Formula; Space group; Case; Functional; Result
ruthenium diboride; Pmmn; (010)-plane biaxial strain: -0.5%; PBEsol+DMFT; "largest lasting moment of a d shell in the paramagnet 0.000 μB; largest instantaneous moment of a d shell 1.502 μB; mass enhancement of the quasiparticles 1.074"
AgPdO2; Pmmm; on the lattice of AgCuO2; PBEsol+DMFT; "largest lasting moment of a d shell in the paramagnet 0.018 μB; largest instantaneous moment of a d shell 0.861 μB; mass enhancement of the quasiparticles 1.013"
Ti3Ni2Zn3; P-62m; -; PBEsol+DMFT; "largest lasting moment of a d shell in the paramagnet 0.231 μB; largest instantaneous moment of a d shell 1.698 μB; mass enhancement of the quasiparticles 1.217"
Hf2CrN3; Immm; -; PBEsol+DMFT; "largest lasting moment of a d shell in the paramagnet 2.378 μB; largest instantaneous moment of a d shell 2.798 μB"